ordered InP₀.₅As₀.₅ (No. 115) | DFT-PBE | enthalpy of formation -0.23 eV/atom
PtPdSi₂ (No. 31), uniaxially strained by -1.5% along [100] | DFT-r2SCAN | largest Pd–ligand distance in the first coordination shell 2.922 Å | mean lateral strain ε_lat 0.591 %
Zn2TiGeO6 (R3) | PBEsol+U (remark: doubtful) | m_h* (harmonic average over directions) 1.311 m₀
ilmenite silver bismuthate | PBE+D3 | enthalpy of formation -0.58 eV/atom
Ti₂TaCo₃Ge₃ (No. 38) | DFT-PBE | magnetic moment per atom 0.17 μB per atom
GeCS₄ (No. 82) | MACE-MPA-0 (machine-learned potential) | incompressibility 31 GPa
Zr₃Cl₄F₂, nanosheet, ΔL/L_0 = +1.5% along the in-plane direction orthogonal to a shortest lattice vector, other dimensions clamped | PW91 (remark: doubtful) | effective mass of electrons 1.28 m₀
Ga₄PNSb₂ (No. 82) | DFT-r2SCAN | effective mass of electrons 0.10 m₀
ordered GeS₀.₅Se₀.₅ (No. 166) | DFT-PBEsol | enthalpy of formation -0.25 eV/atom
CrNiSb (P-62m), +1% biaxial strain in the (0001) plane, other dimensions held | DFT-PBEsol (remark: doubtful) | DOS within ~0.2 eV of E_F 0.423 states/eV per atom | spin polarization around the Fermi energy 4.98 %
defect chalcopyrite zinc gallium sulfide | DFT (LDA) | average volume per atom 19.7 Å^3/atom
diantimony tritelluride, nanosheet, biaxially strained in plane by -2% | PBE+D4 | electron affinity (EA) 3.79 eV
ordered MgS₀.₅Se₀.₅ (No. 156), at 2 GPa | DFT-PBE | lattice parameter along the a axis 4.102 Å | unit cell dimension c 6.587 Å | mass density 2.762 g/cm3 | avg. NN distance r_NN 2.468 Å | distance from selenium to the closest atom in its first coordination shell 2.530 Å | largest Se–ligand distance in the first coordination shell 2.570 Å
Cs6ZnSnSe6 (Cm) | PET-OMat-S+D3(BJ) (machine-learned potential) | lowest optical phonon frequency at Γ (imaginary shown as negative) 26.82 1/cm
In4Se3S (Pm-3m), +3% uniaxial strain along [111], other dimensions held | DFT-r2SCAN | lowest optical phonon frequency at Γ (imaginary shown as negative) -37.33 1/cm
HfNbC₂ (No. 123) | vdW-DF | average volume per atom 12.2 Å^3/atom